## hexagonal CeAuCd (#189)
r2SCAN results
N(EF) with SOC: 1.56 per eV per atom

## Hf5Mn4Fe (P4/mmm)
r2SCAN results
N(EF) with SOC: 0.87 per eV per atom
cohesive energy including spin-orbit coupling: 4.80 eV/atom

## BaIrB (P4/nmm)
r²SCAN+rVV10 results
N(EF) with SOC: 0.45 per eV per atom

## MgPd5Sb (P4/mmm)
r2SCAN results
N(EF) with SOC: 0.25 per eV per atom

## cubic TiTaWMo (#216)
r2SCAN results
N(EF) with SOC: 1.18 per eV per atom

## CaZn2Sn2 (P21/m)
r2SCAN results
N(EF) with SOC: 0.15 per eV per atom

## monoclinic TlCuAsSe₃ (#11)
r²SCAN+rVV10 results
N(EF) with SOC: 0.40 per eV per atom

## tetragonal YIr₄Zn₈ (#139)
r2SCAN results
N(EF) with SOC: 0.34 per eV per atom
cohesive energy including spin-orbit coupling: 3.57 eV/atom

## rhombohedral NiPt₂In₄ (#166)
r2SCAN results
N(EF) with SOC: 0.53 per eV per atom

## tetragonal SrPtIn₃ (#107)
r2SCAN results
N(EF) with SOC: 0.42 per eV per atom

## monoclinic Hf₂FeGe₂ (#12)
r2SCAN results
N(EF) with SOC: 0.40 per eV per atom

## orthorhombic ZnInSnSe₄ (#74)
r²SCAN+rVV10 results
N(EF) with SOC: 0.28 per eV per atom

## monoclinic La₂FeSn₂ (#12)
r2SCAN results
N(EF) with SOC: 0.47 per eV per atom

## cubic CaAg₂Sn (#225)
r2SCAN results
N(EF) with SOC: 0.21 per eV per atom

## tetragonal FeIr₈ (#139)
r2SCAN results
N(EF) with SOC: 0.89 per eV per atom
cohesive energy including spin-orbit coupling: 6.22 eV/atom

## orthorhombic HfZnSi (#62)
r2SCAN results
N(EF) with SOC: 0.14 per eV per atom
cohesive energy including spin-orbit coupling: 4.55 eV/atom

## cubic ScTaRh₆ (#225)
r2SCAN results
N(EF) with SOC: 0.60 per eV per atom
cohesive energy including spin-orbit coupling: 6.04 eV/atom

## LaNiSb3 (Pbcm)
r2SCAN results
N(EF) with SOC: 0.28 per eV per atom

## σ-Ta₂Al (#136)
r2SCAN results
N(EF) with SOC: 0.55 per eV per atom
cohesive energy including spin-orbit coupling: 6.51 eV/atom

## trigonal AcMnPtO₆ (#149)
r2SCAN results
N(EF) with SOC: 0.27 per eV per atom

## tetragonal Ni₈Ir (#139)
r2SCAN results
N(EF) with SOC: 1.07 per eV per atom
cohesive energy including spin-orbit coupling: 4.76 eV/atom

## tetragonal Sr₂CdZn₄Sn₃ (#115)
r2SCAN results
N(EF) with SOC: 0.28 per eV per atom

## monoclinic Ba₉PdPt₃ (#11)
r2SCAN results
N(EF) with SOC: 0.66 per eV per atom

## Ba4CaLa3Te8 (R-3m)
r²SCAN+rVV10 results
N(EF) with SOC: 0.42 per eV per atom